Simulation summary

alpha-Al2O3 in R-3c, N on O's site next to a vacancy of Al, charge -3, spin 1/2, about C1 symmetry, nucleus: Al with 5 O at 1.85 to 2.00 Å and 1 N at 1.89 Å, 1.89 Å from the atom with the most spin | DD-PBE0 on HSE06 geometries | ²⁷Al nuclear quadrupole coupling constant (NQCC) -6.12 MHz | spin density integrated over the atom's Voronoi cell -0.001 electrons